Simulation summary

Formula  Space group  Case  Functional  EA [eV]
CdZn2SSe2  I-4m2  (100)-oriented surface, 8.0 Å film  DFT-LDA  4.1
VInF3  C2/m  (010)-oriented surface, 8.0 Å film  HSE06 hybrid DFT  3.7
MgZn2Te3  I-4m2  (100) surface, 6.5 Å film  WC  3.6
Pb4SnS2Se3  Cm  (010)-oriented surface, 8.5 Å film  HSE06 hybrid DFT  3.2
In4P3As  P3m1  (11-20)-oriented surface, 4.2 Å film  r²SCAN+D3(BJ)-ATM  3.5
CsClF6  R-3  (11-20)-oriented surface, 3.9 Å film  r2SCAN meta-GGA  4.8
Lu2Ge2O7  C2/m  (110)-oriented surface, 16.1 Å film  DFT (PBEsol)  3.4
Ga2Al2NP3  Cm  (010)-oriented surface, 7.3 Å film  DFT (PBEsol)  4.0